{"compound": "CeCmO4", "space_group": "P4/nmm", "method": "DFT (r2SCAN)", "bulk modulus B [GPa]": 178}
{"compound": "Hg3ZnF4 (mercury zinc fluoride)", "space_group": "P2_1/c", "method": "r²SCAN+rVV10", "bulk modulus B [GPa]": 49}
{"compound": "La-Mg-Re compound La2MgRe3", "space_group": "P6_3/mmc", "method": "DFT (r2SCAN)", "bulk modulus B [GPa]": 128}
{"compound": "Ac5 Ba1 Sb2 Te4", "space_group": "P4/mmm", "method": "r²SCAN+rVV10", "bulk modulus B [GPa]": 52}